First-principles data

Task: estimate the r2SCAN (VASP, unrelaxed, k points: 4, spin orbit: False) result for Sb_Si at the a-Ni0.50Si0.50/Si contact (plane 3, site 3, 4 Si neighbours, sample 4).
Answer: dopant segregation energy referenced to the bulk -0.72 eV and n-SBH change -0.782 eV

Task: estimate the r2SCAN (VASP) result for O/Zr(0001) after exposure to 870 L of O2 at 250 K.
Answer: differential adsorption energy of atomic oxygen at the coverage reached -5.04 eV and integral adsorption energy per O atom -5.86 eV

Task: estimate the the mean of r2SCAN and BEEF-vdW result for oxygen adsorbed on a single atomic layer of osmium on gold (111) subjected to -3% strain.
Answer: adsorption energy ΔE_O at θ = 1/4 ML -3.50 eV and layer inversion energy for the two outermost layers under adsorbed oxygen 1.1 eV per atom

Task: estimate the HSE06 (our DFT code) result for oxygen adsorbed on a single atomic layer of iridium on platinum (111) subjected to -3% strain.
Answer: adsorption energy ΔE_O at θ = 1/4 ML -2.14 eV, O adsorption energy (θ = 1/4 → 1/2 ML) -1.73 eV and Δφ(θ = 1/4 ML) 0.23 eV

Q: What does r2SCAN (our DFT code, four layers) give for O* on the Pt monolayer of Pt/Ag/Au(111)?
A: The adsorption energy ΔE_O at θ = 1/4 ML is -1.72 eV and the O adsorption energy (θ = 1/4 → 1/2 ML) is -0.99 eV.

Q: What does HSE06 (our DFT code, unrelaxed, k points: 2, spin orbit: False) give for Sn substituting for Si in atomic layer 1 of the interface between amorphous Ti0.50Si0.50 and Si (site 2, coordinated by 2 Ti and 2 Si, sample 10)?
A: The dopant segregation energy referenced to the bulk is -0.92 eV and the n-SBH change is -0.005 eV.

Task: estimate the the mean of r2SCAN and BEEF-vdW result for oxygen adsorbed on a single atomic layer of aluminum on tantalum (110) subjected to -3% strain.
Answer: adsorption energy ΔE_O at θ = 1/4 ML -4.23 eV, vertical vibrational frequency of oxygen at a coverage of 1/4 monolayer 367 cm⁻¹ and layer inversion energy for the two outermost layers under adsorbed oxygen 0.42 eV per atom

Q: What does DFT (r2SCAN) give for B for Ge in plane 5 (site 3, with 1 Ge and 3 Si as neighbours) at a contact of amorphous Ti0.50(Si,Ge)0.50 on Si0.5Ge0.5, sample 4?
A: The extra volume due to the impurity atom is -14.7 Å3, the residual energy after dopant removal is 0.0010 eV and the magnitude of the residual volume change after removing the dopant is 0.64 Å3.

Q: What does HSE06+SOC give for As for Si in plane 1 (site 3, with 4 Ti and 2 Si as neighbours) at a contact of amorphous Ti0.50Si0.50 on Si, sample 7?
A: The dopant segregation energy referenced to the bulk is -1.29 eV and the n-SBH change is -0.038 eV.

Q: What does BEEF-vdW (VASP) give for O2 on Rh(1 ML)/Ir(111) with 1/2 ML O*?
A: The energy barrier for O2 dissociation is 0.28 eV, the dissociative adsorption energy of O2 is -1.52 eV and the work function Φ before O2 reaches the surface is 6.59 eV.

Q: What does HSE06+SOC give for B_Si at the a-Pt0.50Si0.50/Si contact (plane 2, site 4, 4 Si neighbours, sample 2)?
A: The dopant segregation energy referenced to the bulk is -0.4 eV and the n-SBH change is 0.229 eV.

Task: estimate the r2SCAN (VASP, on a learned potential's structure, mesh: 2) result for O migration in the +1 charge state along the Si⁰–Si²⁺–O path at the Si(001)/SiO2 interface (model B, entry 35, Si–Si distance 2.42 Å, Si–O–Si angle 145°).
Answer: diffusion barrier 6.32 eV

Q: What does the mean of r2SCAN and BEEF-vdW give for O* on Tc_ML/Ag/Tc(0001) (remark: a layer is far from its own lattice)?
A: The adsorption energy ΔE_O at θ = 1/4 ML is -3.87 eV, the Δφ(θ = 1/4 ML) is -0.16 eV and the layer inversion energy for the two outermost layers under adsorbed oxygen is 0.55 eV per atom.

Task: estimate the r2SCAN (our DFT code, on VASP's structure, force limit: 0.01) result for the carbon dopant replacing silicon at film site 12, next to 8 Ti and 1 Si atoms, in sample 18 of an amorphous Ti0.50Si0.50 contact to silicon.
Answer: dopant segregation energy referenced to the bulk 0.49 eV and n-SBH change -0.003 eV

Task: estimate the BEEF-vdW (VASP) result for O/Ru(0001) at +2% strain after exposure to 30 L of O2 at 400 K.
Answer: differential adsorption energy of atomic oxygen at the coverage reached -1.86 eV and integral adsorption energy per O atom -2.27 eV

Q: What does HSE06 (VASP, free layers: 2, k points: 12, layers: 4) give for oxygen on Nb(110) at +2% strain?
A: The adsorption energy ΔE_O at θ = 1/4 ML is -5.10 eV and the Δφ(θ = 1/4 ML) is -0.24 eV.